Simulation summary

1. thermal ALD of RuSi with Ru$_{3}$(CO)$_{12}$ as the first precursor and SiH$_{2}$Cl$_{2}$ as the co-reactant on the Ru/Si-terminated (110) face of CsCl-structured RuSi, doses: 10 Pa for 2 s then 100 Pa for 10 s, with 5 s purges: a mean-field microkinetic model on rev-vdW-DF2 (worse than guessing on published processes) (remark: this model missed its lab check; growth from the precursor alone may be false; the model has no sink for the precursor's carbon, so any that stays limits growth; some by-products' volatility is assumed; by-products leave only because the model's crowding weakens their binding; unlimited, CVD-like growth from an endless supply of gas, off the film's composition, with solid C favoured) net GPC (Ru, 200 °C) 460 atoms/nm², net GPC (Si, 200 °C) 690 atoms/nm², net GPC (Ru, 400 °C) 140000 atoms/nm², net GPC (Si, 400 °C) 210000 atoms/nm²
2. Ru deposition on an Ru(0001) substrate by thermal ALD with sequential exposures to RuO4 and then (CH3)2NNH2, doses: 10 Pa for 2 s then 100 Pa for 10 s, with 5 s purges: a mean-field microkinetic model on RPBE//rev-vdW-DF2 (worse than guessing on published processes) (remark: this model missed its lab check; etching; that may be false, as this functional puts deposition too far uphill; etching may be this functional's error) net GPC (Ru, 400 °C) -1.5 atoms/nm²